DFT results

| compound | space group | system | method | remark | result | experimental value |
|---|---|---|---|---|---|---|
| ordered In₀.₅Ga₀.₅S | No. 164 | freestanding sheet, 1L nanosheet | PBEsol+D3 | - | directional harmonic mean hole mass ⟨1/mh*⟩⁻¹ 3.661 m_0 | - |
| Al₆As₂PSb₃ | No. 157 | - | DFT (PBE) | doubtful: the gap is so narrow that the bands may be inverted | directional harmonic mean hole mass ⟨1/mh*⟩⁻¹ 0.231 m_0 | - |
| wurtz-stannite CdLi₂S₄Sn | - | - | DFT (PBE) | - | directional harmonic mean hole mass ⟨1/mh*⟩⁻¹ 0.778 m_0 | - |
| γ-indium monoselenide | No. 160 | freestanding sheet, 3 monolayers | PBE+D3(BJ) | - | directional harmonic mean hole mass ⟨1/mh*⟩⁻¹ 1.647 m_0 | - |
| HfPtS₂Se₂ | No. 6 | - | DFT (PBEsol) | - | directional harmonic mean hole mass ⟨1/mh*⟩⁻¹ 0.785 m_0 | - |
| PtS₂Se₂Sn | No. 6 | - | PBE+D3(BJ) | doubtful: the gap is so narrow that the bands may be inverted | directional harmonic mean hole mass ⟨1/mh*⟩⁻¹ 0.298 m_0 | - |
| MgO₆Sn₂Zn | No. 146 | - | DFT (PBEsol) | - | directional harmonic mean hole mass ⟨1/mh*⟩⁻¹ 2.050 m_0; isotropic shear modulus μ (Hill approximation) 65.81 GPa; Hill-averaged Young's modulus 173.1 GPa; maximum zone-centre phonon frequency ω_max of the modelled cell 613.0 cm-1; energy relative to the composition-weighted average of ZnSnO₃ and MgSnO₃ in their R3̄ forms -2.437 meV/atom | - |
| BN (boron nitride) | No. 187 | freestanding sheet, 5 monolayers | DFT (LDA) | - | directional harmonic mean hole mass ⟨1/mh*⟩⁻¹ 1.815 m_0 | - |
| ordered GeSe₀.₅Te₀.₅ | No. 8 | - | DFT (LDA) | doubtful | directional harmonic mean hole mass ⟨1/mh*⟩⁻¹ 0.261 m_0 | - |
| BaO₆SrZr₂ | No. 38 | - | BLYP | doubtful | directional harmonic mean hole mass ⟨1/mh*⟩⁻¹ 1.387 m_0 | - |
| Na4CrSO8 | Amm2 | - | LDA+U | - | directional harmonic mean hole mass ⟨1/mh*⟩⁻¹ 3.253 m_0; energy relative to the composition-weighted average of Na₂CrO₄ and Na₂SO₄ in their Cmcm forms 2.478 meV/atom | - |
| Pt₃S₈Sn | No. 164 | freestanding sheet, 1L nanosheet | PBE+D3(BJ) | - | directional harmonic mean hole mass ⟨1/mh*⟩⁻¹ 0.659 m_0 | - |
| Cd₃MgO₆Zn₂ | No. 8 | - | DFT (r2SCAN) | - | directional harmonic mean hole mass ⟨1/mh*⟩⁻¹ 0.504 m_0 | - |
| O₄SbV | No. 125 | - | DFT (PBEsol) | doubtful: the gap is so narrow that the bands may be inverted | directional harmonic mean hole mass ⟨1/mh*⟩⁻¹ 0.141 m_0 | - |
| BaHfO₆SrZr | No. 15 | - | DFT (PBE) | doubtful | directional harmonic mean hole mass ⟨1/mh*⟩⁻¹ 2.078 m_0 | - |
| AlGa₂In₃Sb₆ | No. 1 | - | DFT (r2SCAN) | - | directional harmonic mean hole mass ⟨1/mh*⟩⁻¹ 0.075 m_0; energy relative to the composition-weighted average of In₂GaSb₃ and Al₂GaSb₃ in their Cc forms 2.852 meV/atom | - |
| Na2S3 | Cmc21 | - | DFT (PBEsol) | - | directional harmonic mean hole mass ⟨1/mh*⟩⁻¹ 1.352 m_0 | - |
| Pb3SnGe2P6 | P31m | - | DFT (r2SCAN) | - | directional harmonic mean hole mass ⟨1/mh*⟩⁻¹ 0.431 m_0 | - |
| gray selenium (Se) | - | - | PBE+D3(BJ) | - | directional harmonic mean hole mass ⟨1/mh*⟩⁻¹ 0.224 m_0 | hole mass 1.4 m_e (trigonal, density-of-states) |
| O₈Pb₅Sn | No. 94 | - | DFT (PBEsol) | doubtful | directional harmonic mean hole mass ⟨1/mh*⟩⁻¹ 1.168 m_0 | - |
| stibnite-type bismuth sulfide | - | freestanding sheet, 1L nanosheet | r2SCAN+D3(BJ) | - | directional harmonic mean hole mass ⟨1/mh*⟩⁻¹ 0.619 m_0 | - |
| BrFNa₂ | No. 123 | - | DFT (PBE) | doubtful | directional harmonic mean hole mass ⟨1/mh*⟩⁻¹ 1.609 m_0 | - |
| AlBr₄Tl | No. 12 | - | DFT (LDA) | doubtful | directional harmonic mean hole mass ⟨1/mh*⟩⁻¹ 1.170 m_0 | - |
| ScF3 | Pm-3m | - | DFT (r2SCAN) | doubtful | directional harmonic mean hole mass ⟨1/mh*⟩⁻¹ 3.409 m_0 | - |
| Bi2Te3 | R-3m | sheet, 3 layers | PBE+D3 | - | directional harmonic mean hole mass ⟨1/mh*⟩⁻¹ 0.406 m_0 | - |
| Pt₂S₇SeSn₂ | No. 8 | freestanding sheet, 1L nanosheet | r2SCAN+D3(BJ) | - | directional harmonic mean hole mass ⟨1/mh*⟩⁻¹ 0.604 m_0 | - |
| AgCl₂Na | No. 123 | - | DFT (PBE) | - | directional harmonic mean hole mass ⟨1/mh*⟩⁻¹ 0.666 m_0 | - |
| In₄K₃NaTe₈ | No. 89 | - | DFT (PBEsol) | - | directional harmonic mean hole mass ⟨1/mh*⟩⁻¹ 0.537 m_0; energy relative to the composition-weighted average of KInTe₂ and NaInTe₂ in their I4/mcm forms 2.713 meV/atom | - |
| SSb₄Se₃Te₂ | No. 8 | - | r2SCAN+D4 | doubtful: the gap is so narrow that the bands may be inverted | directional harmonic mean hole mass ⟨1/mh*⟩⁻¹ 0.423 m_0 | - |
| CdGeLi₂O₄ | No. 20 | - | PBE+D3 | doubtful | directional harmonic mean hole mass ⟨1/mh*⟩⁻¹ 2.829 m_0 | - |
| WMoSe4 | Pmma | sheet, 1 layer | GLLB-SC | - | directional harmonic mean hole mass ⟨1/mh*⟩⁻¹ 0.538 m_0 | - |
| CsI₂In | No. 164 | - | DFT (PBEsol) | - | directional harmonic mean hole mass ⟨1/mh*⟩⁻¹ 1.241 m_0 | - |